First-principles data

Compound, Symmetry, Case, Theory, Calculated energy gap [eV]
tetragonal Mo4FeCoB4, "P4/m, No. 83", +2% biaxial strain in the (110) plane, PBE, 0.00